Simulation summary

Al2CuRu (space group P4/mmm)
functional: PET-OMAD-S (machine-learned potential)
G_VRH: 85.78 GPa
modulus of elasticity (Hill average): 218.2 GPa
c11: 240.5 GPa
c12: 125.3 GPa
c13: 111.2 GPa
c33: 259.3 GPa